## Zn$_{4}$Ca$_{3}$ in Immm, no. 71
PET-MAD-S 1.6 (machine-learned potential) results
bulk elastic modulus: 34 GPa

## Al$_{8}$Ir$_{2}$Ti in Immm, no. 71
PET-MAD-S 1.6 (machine-learned potential) results
bulk elastic modulus: 121 GPa

## Ca$_{2}$GeTe$_{3}$ in Immm, no. 71
HSE results
bulk elastic modulus: 43 GPa

## BiInTe in Pnma, no. 62
MACE-MPA-0+D3(BJ) (machine-learned potential) results
remark: doubtful: it relaxed to a cell whose proportions differ from the given one's by over 8%
bulk elastic modulus: 23 GPa

## Au3TaS4 in P-43m
r²SCAN results
bulk elastic modulus: 37 GPa

## Mo$_{2}$WSi$_{6}$ in Fmmm, no. 69
GGA-PBEsol results
bulk elastic modulus: 224 GPa

## In2GaAlS6 in C2/c
GGA-PBEsol results
bulk elastic modulus: 32 GPa

## Pt$_{12}$CrMn$_{3}$ in Im-3m, no. 229
GGA-PBEsol results
bulk elastic modulus: 253 GPa